Calculated properties

Calculations on Si diffusion along the Σ17 (530)[001] symmetric tilt grain boundary in bcc W with RPBE (remark: the same calculation in r2SCAN missed its lab check) yield a ΔE for moving the solute from its most stable bulk W site to the segregation site (negative = downhill) of -1.17 eV.